Computed values

crystal & functional & remark & result \\
\hline
Sc3InN(110) on top of ZnGeAs2(110) & r²SCAN+rVV10 & this method failed a lab check: work of separation & work of separation 1.99 J/m² \\
P-4m2 Ga2AsP(001) [zincblende (100)] on I4/mmm SnF4(001), fit 2 & r²SCAN+rVV10 & - & work of separation 0.513 J/m²; shortest distance across 2.17 Å; interface dipole -1.81 eV \\